{"formula": "MgNi8Zn10Ga2Ge3", "sg": "Cm", "xc": "r2SCAN+rVV10", "volume [Å³ per atom]": 13}
{"formula": "bismuth thorium tantalum oxide BiTh2TaO8", "sg": "I-42m", "xc": "r2SCAN meta-GGA", "volume [Å³ per atom]": 14}
{"formula": "rhenium platinum nitride Re2Pt4N", "sg": "P63/mmc", "xc": "r2SCAN meta-GGA", "volume [Å³ per atom]": 14}
{"formula": "magnesium iridium silicide MgIrSi", "sg": "Pnma", "xc": "r2SCAN meta-GGA", "volume [Å³ per atom]": 15}
{"formula": "cobalt germanide Co7Ge", "sg": "C2/m", "xc": "r2SCAN meta-GGA", "volume [Å³ per atom]": 11}
{"formula": "strontium silver telluride Sr6Ag3Te8", "sg": "R-3m", "xc": "r2SCAN meta-GGA", "volume [Å³ per atom]": 40}
{"formula": "In15IrV15SbO64", "sg": "P1", "xc": "r2SCAN meta-GGA", "volume [Å³ per atom]": 11}
{"formula": "BaLuYSn2Se", "sg": "Amm2", "xc": "r2SCAN+rVV10", "volume [Å³ per atom]": 29}